Simulation summary

Q: What does SevenNet-l3i5 (machine-learned potential) give for Cr2FeRuN [P4/mmm] (at 3 GPa)?
A: The volume per atom is 10.7 A^3/atom.

Q: What does AM05 give for PtNiCo2 [I4/mmm, #139]?
A: The DOS near EF (about ±0.2 eV) is 1.137 states/eV per atom, the Fermi-surface average of vF is 2.989 10⁵ m/s, the spin polarisation of the electronic states near the Fermi level is -68.62 % and the largest local spin magnetic moment μ_spin is 1.693 Bohr magnetons.

Task: estimate the rev-vdW-DF2 result for MoTiTe4 [P-3m1].
Answer: ΔHf -0.37 eV per atom

Q: What does DFT-r2SCAN give for Sn4S2SeTe [C2/m] (+1% biaxial strain in the (100) plane, other dimensions held)?
A: The mean nearest-neighbor separation is 2.939 Å, the d_min(Te–first shell) is 3.106 Å and the d_max from Te to its first coordination shell is 3.152 Å.

Q: What does DFT-r2SCAN give for MgCaPI [R3m, #160] (remark: doubtful: it includes the strain energy of another functional's geometry)?
A: The ΔHf is -1.35 eV per atom.

Q: What does DFT-PBE give for CrMnO3 [R-3]?
A: The ΔHf is -1.77 eV per atom.

Q: What does DFT-PBEsol give for MoSi2-type AlAu2?
A: The volume per atom is 16.1 A^3/atom.

Task: estimate the DFT-PBE result for NbTiSr2O6 [P4/mmm, #123] (-2% biaxial strain in the (001) plane).
Answer: ε⊥ (normal to the (001) plane) 1.205 %